DFT results

compound & system & method & excess of α over β electrons at an interatomic distance of 0.8 Å & excess of α over β electrons at an interatomic distance of 0.9 Å & excess of α over β electrons at an interatomic distance of 1 Å & excess of α over β electrons at an interatomic distance of 1.2 Å & excess of α over β electrons at an interatomic distance of 1.3 Å & excess of α over β electrons at an interatomic distance of 1.4 Å \\
\hline
isolated system of one neutral iron atom and one neutral nickel atom & unrestricted formalism, lowest electronic state obtained & scalar-relativistic r²SCAN & 2 & 2 & 2 & 2 & 4 & 4 \\